DFT (r2SCAN) predicts that CuTbSb2 in No. 129 has a density of 8.47 g/cc.
DFT (r2SCAN) gives La5Ru2Ir in I4/mcm a density of 8.70 g/cc.
r2SCAN+U gives orthorhombic perovskite MnKF3 in No. 62 a density of 3.42 g/cc. In the lab, MnKF3 (cubic perovskite, Pm-3m) shows a density of 3.409 g/cm³ (298 K, X-ray density).
r2SCAN+rVV10 predicts that CrPd2Se6 in No. 12 (remark: elastically unstable) has a density of 6.34 g/cc.